Within PBEsol+SOC, AuRhV (space group I4mm) is found to have a theoretical bandgap energy of 0.00 eV.
Within r2SCAN meta-GGA, Sn$_{3}$Bi$_{2}$As$_{6}$ (space group R3m) is found to have a DOS within ~0.4 eV of E$_{F}$ of 0.255 states/eV per atom.
Ni$_{2}$RuSi$_{4}$ (space group R$\bar{3}$m) was studied in DFT-LDA, where its atomic volume equals 13.0 A^3/atom.
Al$_{3}$CuPt$_{4}$ (space group Pmmm) (at 1.5 GPa) was studied in vdW-DF-cx, where its DOS within ~0.2 eV of E$_{F}$ equals 0.254 states/eV per atom.
ordered In$_{0.5}$Ga$_{0.5}$Cl$_{3}$ (space group C2) was studied in HSE06+D3, where its theoretical bandgap energy equals 5.17 eV.
chalcopyrite silver indium sulfide (+0.75% biaxial strain in the (001) plane) was studied in MGGAC, where its theoretical bandgap energy equals 1.29 eV. As measured, unstrained AgInS2 (chalcopyrite, I-42d) has a band gap of 1.9 eV.
trigonal barium disilicide (-0.75% biaxial strain in the (11-20) plane) was studied in DFT (PBEsol), where its DOS within ~0.2 eV of E$_{F}$ equals 0.370 states/eV per atom, its mean Fermi velocity ⟨v$_{F}$⟩ equals 5.932 10⁵ m/s, its strain energy equals 1.032 meV atom⁻¹ and its mean biaxial stress (tension positive) equals -0.844 GPa.
InCu$_{3}$SrSe$_{4}$ (space group Ama2) (on the lattice of SrCu3InS4) was studied in DFT (PBEsol), where its hole effective mass m$_{h}$* harmonically averaged over directions equals 0.469 m₀.
FeCr$_{3}$Ta$_{2}$ (space group R$\bar{3}$m) was studied in MACE-MPA-0 (machine-learned potential), where its softest optical mode frequency at q = 0 (negative if unstable) equals 107.2 cm-1.
InCr5S8 (space group C2/m) was studied in MACE-MPA-0 (machine-learned potential), where its bulk modulus equals 49 GPa.
Ti2Al3Ir3 (space group R-3m) was studied in HSE06 hybrid DFT (remark: without LO-TO splitting), where its maximum zone-center phonon frequency (no LO-TO splitting) equals 385 cm-1.
BaZnO2 (space group P3121) (-1.6% biaxial strain in the (10-10) plane) was studied in HSE06 hybrid DFT, where its cell length c equals 6.624 Å, its mass density equals 5.866 g/cm^3, its mean nearest-neighbour distance equals 2.102 Å, its min. Zn–1NN distance equals 1.924 Å, its longest Zn–X distance (X = first-shell neighbor) equals 2.030 Å and its relative change in the (10$\bar{1}$0) interplanar spacing equals 1.630 %. When unstrained BaZnO2 (hexagonal, distorted low-quartz type, P3121) is measured, c = 6.707 Å.
Ir$_{5}$Rh$_{3}$ (space group I$\bar{4}$m2) was studied in BEEF-vdW, where its atomic volume equals 14.5 A^3/atom.
Within DFT (PBEsol), MoRh3Pt4 (space group I4/mmm) is found to have a reflectivity at 589 nm of 73.00 %, a refractive index at 589 nm of 2.951, a k at 589 nm of 5.302, a refractive index at 193 nm of 1.012 and a k at 193 nm of 1.864.
Within DFT (PBEsol), W$_{3}$HfN$_{2}$ (space group P4mm) is found to have a bulk modulus of 323 GPa.
Within HISS, manganese germanium nitride (space group P6$_{3}$/mmc) is found to have an elastic stiffness coefficient c$_{13}$ of 105.8 GPa, an elastic stiffness coefficient c$_{33}$ of 751.4 GPa, an elastic stiffness coefficient c$_{44}$ of 154.0 GPa, a maximum local spin moment of 2.918 μ_B, a ν$_{VRH}$ of 0.204 and a longitudinal wave speed c$_{L}$ in a polycrystal of 8.323 km s⁻¹. In experiments on MnGeN2 (Pna21), the ordered moment is 3.5 μB (for Mn, 298 K).
LaScAg2Cd2P4 (space group P3m1) was studied in DFT (PBEsol), where its formation energy from the elements equals -0.62 eV per atom.
Within DFT (PBEsol), Cu$_{6}$Ag$_{6}$RuCo$_{3}$ (space group Pm) (+1% uniaxial strain along [100]) is found to have a theoretical bandgap energy of 0.00 eV.
Ni$_{4}$YLaSi$_{4}$ (space group Cmmm) was studied in optB88-vdW, where its DOS within ~0.2 eV of E$_{F}$ equals 0.696 states/eV per atom.
Within DFT-LDA, VSiC$_{2}$ (space group R3m) is found to have a theoretical bandgap energy of 0.00 eV.
Within PBEsol+D3(BJ), Al$_{5}$Zn$_{3}$Sr$_{2}$ (space group P$\bar{4}$m2) (remark: doubtful: it includes the strain energy of another functional's geometry) is found to have a formation energy from the elements of -0.22 eV per atom.
Within PET-MAD-S 1.6 (machine-learned potential), BaAgNiAl5 (space group C2/m) (+1.5% uniaxial strain along [010], other dimensions held) is found to have a strain energy of 1.585 meV atom⁻¹ and an applied uniaxial stress (σ > 0 for tension) of 1.704 GPa.
Within r2SCAN+rVV10, O1-NiO2 (space group P-3m1) (+1.6% uniaxial strain along [1-100], other dimensions held) is found to have a strain energy of 2.670 meV atom⁻¹ and an applied uniaxial stress (σ > 0 for tension) of 6.252 GPa.
yttrium iron garnet (YIG) was studied in HSE06 hybrid DFT (remark: doubtful: the run may have ended in a false, metastable or unconverged electronic or spin state), where its magnetic moment per atom equals 0.85 μB/atom. In the lab, it shows a saturation moment per atom of 0.25 μB (garnet, 0 K).
Within r2SCAN meta-GGA, Heusler InAg$_{2}$Gd is found to have a magnetic moment per atom of 1.81 μB/atom.
In$_{2}$NaAgSe$_{4}$ (space group I$\bar{4}$2m) was studied in PET-OMat-S (machine-learned potential), where its softest optical mode frequency at q = 0 (negative if unstable) equals 37.20 cm-1.
RuCs$_{2}$Cl$_{5}$Br (space group I4mm) (+1.5% uniaxial strain along [100], other dimensions held) was studied in r2SCAN meta-GGA, where its DOS within ~0.2 eV of E$_{F}$ equals 0.556 states/eV per atom, its degree of spin polarisation around E$_{F}$ equals -100 %, its maximum local spin moment equals 1.509 μ_B, its strain energy equals 0.216 meV atom⁻¹ and its applied uniaxial stress (σ > 0 for tension) equals 0.329 GPa.
MoIr2Co (space group Cmcm) was studied in PET-OMAD-S (machine-learned potential), where its atomic volume equals 13.2 A^3/atom.
Within SCAN, CuMgSTe (space group P4/mmm) (at 3 GPa) is found to have a DOS within ~0.2 eV of E$_{F}$ of 0.379 states/eV per atom and a mean Fermi velocity ⟨v$_{F}$⟩ of 5.403 10⁵ m/s.
Within DFT (PBEsol), BiCaSe$_{2}$Br (space group C2/m) is found to have a formation energy from the elements of -1.21 eV per atom.
Within DFT-LDA, SnCrCs$_{4}$Br$_{12}$ (space group R$\bar{3}$m) is found to have a DOS within ~0.4 eV of E$_{F}$ of 0.668 states/eV per atom, a degree of spin polarisation around E$_{F}$ of 33.88 % and a maximum local spin moment of 2.145 μ_B.
Within PET-OMAD-S (machine-learned potential), GaCdPTe (space group R3m) is found to have an elastic stiffness coefficient c$_{44}$ of 20.12 GPa, a ν$_{VRH}$ of 0.314, a longitudinal wave speed c$_{L}$ in a polycrystal of 3.957 km s⁻¹, a polycrystalline transverse sound velocity of 2.061 km s⁻¹ and an elastic-constant Debye temperature T$_{D}$ of 231.0 K.